r²SCAN run on Gd2Zr2O7 (Fd-3m) finished: maximum local magnetic moment = 6.86 Bohr magnetons, saturation magnetic polarisation J_s = 0.00 T, energy of the lowest non-ferromagnetic order relative to the ferromagnetic state = -2 meV per magnetic atom
HSE06+D3 run on ordered Cd0.2Zn0.8Se (I-4m2) finished: formation enthalpy = -0.8 eV/atom
r²SCAN run on (100)-oriented Nb2FeB2 surface (P4/mbm) finished: surface energy = 3.3 J/m^2
HSE run on o-Zr3N4 finished: computed E_g^dir = 2.02 eV, density = 6.38 g cm⁻³, energy relative to the most stable decomposition products = -17 meV atom⁻¹; vs measured: Zr3N4 (cubic (c-Zr3N4), I-43d): band gap 1.6 eV; Zr3N4 (phase not stated): density 5.9 g/cm³
r²SCAN run on BaUSi2O8 (Cmcm) finished: net magnetic moment μ = 0.0 Bohr magnetons per atom
r²SCAN run on Hf2CoCuGe2 (Pmc21) finished: incompressibility = 154 GPa
r²SCAN run on Ni4Ta2O9 (Pbcn) finished: density = 7.79 g cm⁻³, energy relative to the most stable decomposition products = 14 meV atom⁻¹, cohesive energy = 6.08 eV/atom
r²SCAN run on Rb2GeS3 (C2/m) finished: incompressibility = 18 GPa
HSE run on Ba2NbO3N (Cmcm) finished: computed E_g = 1.5 eV
derived from the RPA on formation and cohesion (on r2SCAN's orbitals) run on Ca2As (I4/mmm) finished: compound E_f per Ca atom (RPA) = -1.56 eV
AFQMC on cohesion (against r2SCAN) run on Ca2TiO4 (I4/mmm) finished: AFQMC correction to the cohesive energy = -0.21 eV/atom
r2SCAN+rVV10 run on Sb2Si3O9 (P63/m) finished: computed E_g = 4.7 eV